NbMnAuSnSi in Cm by DFT-r2SCAN (remark: the magnetic order is undecided) → largest site-resolved magnetic moment 4.27 μ_B, spontaneous magnetization 0.51 T, unsigned degree of spin polarisation at E_F 10 %, energy advantage of parallel spin alignment over the best alternative arrangement 0.0 meV per magnetic atom
YMgZrN3 in Cmcm, (023) face by DFT-r2SCAN (remark: perhaps lowered by a distortion) → surface energy σ 0.8 J/m^2
Ca2HfRuO6 in Cc by DFT-HSE06 → theoretical min. direct gap 1.66 eV
Li6Mg6GaAlP8 in F-43m, gap: own, wavelength: 1030, thickness: 500 by DFT-r2SCAN → theoretical absorption onset offset E_onset − E_g 0.10 eV, theoretical Kane parameter E_p for the transition across the lowest direct bandgap 2.31 eV, index of refraction at 1030 nm 2.58, birefringence at 1030 nm 0.000
CrAuAl2 in P-1 by DFT-r2SCAN → theoretical bandgap energy 0.0 eV
PtSiSb2 in C2/c by r2SCAN+rVV10 → magnetic moment per atom 0.0 μB/atom
Ga5BiP4 in P3m1 by r2SCAN+rVV10 → ρ_calc 5.32 g cm⁻³, ΔE vs. competing phases 43 meV atom⁻¹, E_coh 3.56 eV atom⁻¹, density of states at the Fermi level 0.10 per eV per atom
Ba2Nb2O5 in Cmcm by DFT-r2SCAN → volume per atom 15 Å^3/atom
Sr3NiPd8 in R3m by DFT-PBEsol → ρ_calc 8.78 g cm⁻³, ΔE vs. competing phases 42 meV atom⁻¹, density of states at the Fermi level 0.69 per eV per atom
VTeS in C2/m by r2SCAN+rVV10 → volume per atom 22 Å^3/atom
NiAlSb in Pmma, no spin by r2SCAN+rVV10 → volume per atom 18 Å^3/atom
La2MnN2 in I4/mmm by DFT-r2SCAN → magnetic moment per atom 0.0 μB/atom
ordered Cr2Se0.5S2.5 in C2 by DFT-HSE06 → theoretical bandgap energy 0.8 eV
MoCr2Al8 in C2/m by DFT-r2SCAN → magnetic moment per atom 0.0 μB/atom
Na3BP2O8 in C2/c by an optimally tuned hybrid (PBE-based) → theoretical difference between the minimum direct gap and the fundamental gap with the optimally tuned hybrid functional 0.00 eV, tuned fraction of short-range exact exchange 38.6 %, position variance ⟨r²⟩ − ⟨r⟩² of the tuning Wannier function 0.83 Å²
CsK4BaMg8Ga8(NO)F48·2H2O in P1 by DFT-HSE06 → theoretical bandgap energy 2.7 eV
CuRhTiO4 in P4_122 by r2SCAN+U → heat of formation -1.8 eV atom⁻¹
calcium sulfate (CaSO4) in P3_121 by DFT-r2SCAN → ρ_calc 3.01 g cm⁻³, ΔE vs. competing phases 41 meV atom⁻¹, E_coh 5.08 eV atom⁻¹ [measured: CaSO4 (Cmcm): cohesive energy 2887.8 kJ/mol (298 K, enthalpy of atomisation at 298.15 K); CaSO4 (orthorhombic, Cmcm): density 2.96 g/cm³ (298 K)]
μ-W6Fe7 by r2SCAN+rVV10 → magnetic moment per atom 0.0 μB/atom
InAl2GeO6 in R-3 by r2SCAN+U → heat of formation -2.6 eV atom⁻¹
high-temperature clinoenstatite (MgSiO3) in C2/c, no spin by r2SCAN+U+rVV10 → ρ_calc 3.13 g cm⁻³ [measured: MgSiO3 (enstatite, Pbca): density 3.2 g/cm³ (approximate value)]
MgMn2MoO6 in P21 by r2SCAN+U → magnetic moment per atom 0.0 μB/atom
Tl2Hg3Te4 in C2/c by r2SCAN+rVV10 → bulk modulus B 25 GPa
PdRuMoO6 in P-1 by DFT-r2SCAN → magnetic moment per atom 0.0 μB/atom
VMoI6 in P42/m by r2SCAN+U+rVV10 → largest site-resolved magnetic moment 2.49 μ_B, spontaneous magnetization 0.00 T, energy advantage of parallel spin alignment over the best alternative arrangement -28.3 meV per magnetic atom
Cu2CdGeTe4 in I-42m by DFT-HSE06 → theoretical bandgap energy 0.7 eV
Gd2RuO5 in P2_1/c by r2SCAN+rVV10 (remark: the magnetic order is undecided) → largest site-resolved magnetic moment 6.83 μ_B, spontaneous magnetization 0.24 T, unsigned degree of spin polarisation at E_F 100 %, energy advantage of parallel spin alignment over the best alternative arrangement -4 meV per magnetic atom
Li3NiMnGaMo2O8 in C222 by r2SCAN+U → volume per atom 10 Å^3/atom
EuTiCr3As5 in P3m1 by DFT-r2SCAN → magnetic moment per atom 0.0 μB/atom
Nb4VN6 in P-31m, double counting: following, bands: r2scan, kelvin: 600 by r2SCAN+DMFT at 600 K, paramagnetic → DMFT spectral gap in the paramagnetic state 0.0 eV
Fe6CoPt2 in I4/mmm by DFT-r2SCAN → bulk modulus B 194 GPa
FeCo2B in Pnma, (120) face by DFT-r2SCAN → work function Φ 4.5 eV